strontium pyrovanadate in No. 12
functional: vdW-DF-C09
formation energy from the elements: -3.13 eV/atom

ZnTlAlSeTe<sub>3</sub> in No. 1
functional: HSE
formation energy from the elements: -0.50 eV/atom

Hf<sub>2</sub>NbSe<sub>2</sub>Te<sub>4</sub> in No. 156
functional: rVV10
formation energy from the elements: -0.78 eV/atom

MgPdAu6 in I4/mmm
functional: r²SCAN
formation energy from the elements: -0.27 eV/atom

CsTlCu2Br2Cl2 in C2
functional: DFT-LDA
formation energy from the elements: -0.99 eV/atom

MgCdHgCuO4 in Cm
functional: DFT-LDA
remark: doubtful: it includes the strain energy of another functional's geometry
formation energy from the elements: -1.14 eV/atom

Mg<sub>4</sub>LaAg in No. 123
functional: SCAN+rVV10
formation energy from the elements: -0.14 eV/atom

V<sub>2</sub>CN in No. 38
functional: GGA-PBEsol
formation energy from the elements: -0.60 eV/atom

Mg<sub>4</sub>Mn<sub>4</sub>SnSi<sub>2</sub>Ge in No. 107
functional: GGA-PBEsol
formation energy from the elements: -0.16 eV/atom

CaInO<sub>2</sub>Cl in No. 12
functional: MACE-MPA-0 (machine-learned potential)
formation energy from the elements: -2.24 eV/atom

Ti<sub>2</sub>Ir<sub>3</sub>Al in No. 123
functional: GGA-PBEsol
formation energy from the elements: -0.91 eV/atom

NbRhSi in No. 216
functional: SevenNet-l3i5+D3(BJ) (machine-learned potential)
formation energy from the elements: -0.66 eV/atom